Computed values

Calculations on SrPdIn (C2/m) with PET-OMat-S (machine-learned potential) yield an isotropic shear modulus μ (Hill approximation) of 15.66 GPa, an E_VRH of 41.69 GPa, a VRH Poisson's ratio of 0.331, a longitudinal acoustic velocity (polycrystalline average) of 3.107 km s⁻¹, a transverse sound velocity v_t of the polycrystalline aggregate of 1.560 km s⁻¹ and a Debye temperature derived from elastic moduli of 174.6 K. Calculations on ZrTiGeSi₃ (C2) with GGA-PBEsol yield an intrinsic resistivity at 300 K of 13.6 μΩ·cm.